Calculated properties

GGA-PBE gives MgCd2Te3 (P63mc) an elastic modulus C33 of 60.13 GPa, an elastic modulus C44 of 10.63 GPa, a Voigt-Reuss-Hill Poisson ratio ν_VRH of 0.339, a polycrystalline P-wave velocity of 3.240 km s⁻¹, an isotropic aggregate V_S of 1.600 km s⁻¹ and a θ_D^el of 162.4 K. r²SCAN predicts that Ag2PdH4 (I4/mmm) has a V/N of 10.7 Å³/atom. LDA predicts that TiNbRu2 (Fm-3m) has a computed electronic band gap of 0.00 eV. GGA-PBEsol gives Sn9Si3O16 (C222) (remark: doubtful) an effective mass of electrons of 0.47 m_e.